{"formula": "gaseous TeHCl", "case": "name: chlorohydridotellurium", "xc": "ωB97X-D3(BJ)", "interatomic distance d(Te-H) [Å]": 1.652, "interatomic distance d(Te-Cl) [Å]": 2.324, "Cl-Te-H bond angle [°]": 94}
{"formula": "gaseous TeH(SMe)⁻", "case": "doublet, anion of: hydrido(methanethiolato)tellurium", "xc": "ωB97X-D3(BJ)", "center-to-ligand Te-H separation [Å]": 1.653, "interatomic distance d(Te-S) [Å]": 2.910, "H-Te-S bond angle [°]": 85}
{"formula": "gaseous TeHBr", "case": "name: bromohydridotellurium", "xc": "ωB97X-D3(BJ)", "interatomic distance d(Te-H) [Å]": 1.652, "interatomic distance d(Te-Br) [Å]": 2.469, "Br-Te-H bond angle [°]": 94}
{"formula": "gaseous TeHEt", "xc": "PBE0-D3(BJ)", "d_Te-H (central atom-ligand bond) [Å]": 1.659, "d_Te-C (central atom-ligand bond) [Å]": 2.153, "IAO charge on the central Te [e]": 0.12, "Q_Bader of the central Te [e]": 0.39}